Calculated properties

compound & symmetry & theory & remark & ω_max(Γ) [1/cm] \\
\hline
Mg5Zr4 & I4/mmm & EAM (force field) & without LO-TO splitting & 286 \\
CaMg2Ir & Cmcm & GGA-PBEsol & without LO-TO splitting & 292 \\
Nb4C2SiGe & P-6m2 & PET-OMAD-S (machine-learned potential) & without LO-TO splitting & 614 \\
ScTi₂Ru₃ & P4/mmm & GGA-PBEsol & without LO-TO splitting & 355 \\
Sc6GeSe2S3 & C2/m & PET-OMat-S (machine-learned potential) & without LO-TO splitting & 306 \\
Au6AgIn2 & P42/mnm & GGA-PBEsol & without LO-TO splitting & 148 \\
cesium dibromoiodate(I) & R-3m & MACE-MPA-0 (machine-learned potential) & without LO-TO splitting & 176 \\
Hf4MnRh3 & P4/mmm & r²SCAN & without LO-TO splitting & 234 \\